Computed values

[RPBE at r2SCAN's lattice] 4H-silicon carbide, silicon-site magnesium paired with carbon-site phosphorus, 4H polytype, charge +2, C3v symmetry (remark: the ground state's spin is unsure): mean distance from Mg to 3 C neighbours (for the defect's Mg) = 2.080 Å